Calculated properties

Crystal	Case	Theory	Remark	Result
gaseous AlH3	name: aluminium trihydride	PBE0-D3(BJ)//ωB97X-D3(BJ)	-	vertical ionization energy 11.14 eV; adiabatic ionization energy 10.22 eV
gaseous CaI2	name: calcium diiodide	PBE0-D3(BJ)//ωB97X-D3(BJ)	not checked against measurements	vertical ionization energy 8.81 eV; adiabatic ionization energy (the cation is rearranged) 8.38 eV; adiabatic electron affinity 1.30 eV
gaseous TaCl4(OiPr)	name: tetrachloro(isopropoxo)tantalum	r²SCAN-D4//ωB97X-D3(BJ)	not checked against measurements	vertical ionization energy 9.96 eV; adiabatic ionization energy 9.41 eV; vertical electron affinity 1.55 eV; adiabatic electron affinity 1.85 eV; anion vertical detachment energy 2.13 eV
gaseous CuCp(C2H4)	name: (cyclopentadienyl)(ethylene)copper	r²SCAN-D4//ωB97X-D3(BJ)	not checked against measurements	vertical ionization energy 7.36 eV; adiabatic ionization energy 7.28 eV
gaseous RhCl(OH)	name: chloro(hydroxo)rhodium	CCSD(T)//ωB97X-D3(BJ)	not checked against measurements	vertical ionization energy 9.88 eV; adiabatic ionization energy 9.66 eV; vertical electron affinity 2.60 eV; adiabatic electron affinity 2.71 eV; anion vertical detachment energy 2.91 eV
gaseous AlCl2(NMe2)	name: dichloro(dimethylamido)aluminium	ωB97M-V//ωB97X-D3(BJ)	-	vertical ionization energy 8.87 eV
gaseous NMe2Pr	name: N,N-dimethylpropylamine	r²SCAN-D4//ωB97X-D3(BJ)	this method's mean absolute error is over its lab check's limit	vertical ionization energy 8.01 eV
gaseous IrCl4	name: iridium tetrachloride	PBE0-D3(BJ)//ωB97X-D3(BJ)	not checked against measurements	vertical ionization energy 10.59 eV; adiabatic ionization energy 9.33 eV; vertical electron affinity 4.27 eV; adiabatic electron affinity 4.41 eV; anion vertical detachment energy 4.53 eV
gaseous HCOF	name: formyl fluoride	CCSD(T)//ωB97X-D3(BJ)	-	vertical ionization energy 12.72 eV; adiabatic ionization energy 12.32 eV
gaseous TiEtCl	name: chloro(ethyl)titanium	B2GP-PLYP-D3(BJ)//ωB97X-D3(BJ)	not checked against measurements; not a one-electron transition, so may not be a spectrum's first strong band	vertical ionization energy 7.10 eV
gaseous Pt(PMe3)	name: (trimethylphosphine)platinum	CCSD(T)//ωB97X-D3(BJ)	not checked against measurements	vertical ionization energy 7.34 eV; adiabatic ionization energy 7.14 eV
gaseous Cr(PF3)	name: (trifluorophosphine)chromium	PBE0-D3(BJ)//ωB97X-D3(BJ)	not checked against measurements	vertical ionization energy 6.31 eV; adiabatic ionization energy 6.15 eV; vertical electron affinity 0.24 eV; adiabatic electron affinity 0.64 eV; anion vertical detachment energy 0.75 eV
gaseous SiFClI2	name: chlorofluorodiiodosilane	ωB97M-V//ωB97X-D3(BJ)	-	vertical ionization energy 9.87 eV; adiabatic ionization energy 9.62 eV
gaseous TaF2Cl2	name: dichlorodifluorotantalum	CCSD(T)//ωB97X-D3(BJ)	not checked against measurements	vertical ionization energy 8.18 eV; adiabatic ionization energy 7.37 eV; vertical electron affinity 1.03 eV; adiabatic electron affinity 2.10 eV; anion vertical detachment energy 2.84 eV
gaseous TaCl4(OEt)	name: tetrachloro(ethoxo)tantalum	r²SCAN-D4//ωB97X-D3(BJ)	not checked against measurements	vertical ionization energy 10.05 eV; adiabatic ionization energy 9.50 eV; vertical electron affinity 1.59 eV; adiabatic electron affinity 1.87 eV; anion vertical detachment energy 2.15 eV
gaseous Si(OEt)4	name: tetraethoxysilane (TEOS)	PBE0-D3(BJ)//ωB97X-D3(BJ)	not checked against measurements	vertical ionization energy 9.45 eV; adiabatic ionization energy 9.07 eV